Within a calculation of effective masses (r2SCAN on HSE06's structure, without spin-orbit coupling), Ba2InNbO6 (Fm-3m) is found to have a hole mass in the lightest direction of 2.13 mₑ, a hole mass in the heaviest direction of 2.13 mₑ, a holes' distance to the next band at their edge of 0.00 eV, an electrons' least distance to the next band, among the states near their edge of 0.20 eV, a holes' least distance to the next band, among the states near their edge of 0.00 eV and a mean mass of the heavier carrier in r2SCAN of 2.43 mₑ.